Compound & Space group & Method & Remark & Result \\
\hline
SrLaAgTe3 & P21/m & r2SCAN & - & energy of formation -1.48 eV/atom \\
Ba3Mg6Cu2AgIn3 & Fmm2 & LDA & doubtful: it includes the strain energy of another functional's geometry & energy of mixing from BaMg2AgIn and BaMg2CuIn in the I4mm structure -4.257 meV/atom \\